First-principles data

Formula & Symmetry & System & Method & Remark & Result \\
\hline
2H-WSe$_2$ & P6$_3$/mmc & Al$_{\mathrm{i}}$ defect & r2SCAN+rVV10 & - & d$_{NN}$(Al–Se) at q = +2 2.55 Å; d$_{NN}$(Al–Se) at q = +1 2.57 Å \\
As2Se3 & C2/m & interstitial Al & DD-RSH-CAM & this charge state isn't settled & d$_{NN}$(Al–Se) at q = +3 2.54 Å; d$_{NN}$(Al–Se) at q = +1 2.38 Å \\